Calculations on La2MgNbO6 (P21/c) with HSE yield a theoretical E$_{g}$ (direct) of 1.68 eV. With HSE, we obtain for Cd$_{2}$Ta$_{2}$O$_{7}$ (Fd$\bar{3}$m) a theoretical E$_{g}$ (direct) of 4.09 eV, a theoretical E$_{gap}$ with SO coupling of 3.62 eV and a theoretical direct band gap with SOC of 4.05 eV. Measurements on Cd2Ta2O7 (Fd-3m) find a band gap of 3.35 eV. Calculations on NaLiMgSe$_{2}$ (P3m1) with r²SCAN yield a theoretical E$_{g}$ (direct) of 2.83 eV. Calculations on Ca$_{3}$PbPo$_{4}$ (Pmmm) with r2SCAN+rVV10 yield a theoretical E$_{g}$ (direct) of 1.53 eV and a theoretical E$_{gap}$ with SO coupling of 0.69 eV. With HSE, we obtain for TlBrF (Pm) a theoretical E$_{g}$ (direct) of 2.66 eV, a theoretical E$_{gap}$ with SO coupling of 2.47 eV and a theoretical direct band gap with SOC of 2.62 eV. Calculations on Cs$_{6}$Au$_{2}$HCl$_{3}$ (C2/m) with r2SCAN+rVV10 yield a theoretical E$_{g}$ (direct) of 2.70 eV and a theoretical E$_{gap}$ with SO coupling of 2.64 eV. With HSE, we obtain for C$_{15}$H$_{12}$FN$_{3}$O (P2$_{1}$) a theoretical E$_{g}$ (direct) of 3.68 eV and a theoretical E$_{gap}$ with SO coupling of 3.68 eV. With r²SCAN, we obtain for SrCeV$_{2}$O$_{8}$ (I$\bar{4}$m2) a theoretical E$_{g}$ (direct) of 1.84 eV.